- Ta4NbPt (Amm2): MACE-MPA-0 (machine-learned potential) (remark: doubtful: the cell and its end members may not have kept one structure) energy relative to the composition-weighted average of Nb₅Pt and Ta₅Pt in their Cmmm forms -15.79 meV atom⁻¹
- Ta₃Nb₂Pt (Cmmm, No. 65): MACE-MPA-0 (machine-learned potential) (remark: doubtful: the cell and its end members may not have kept one structure) energy relative to the composition-weighted average of Nb₅Pt and Ta₅Pt in their Cmmm forms -31.83 meV atom⁻¹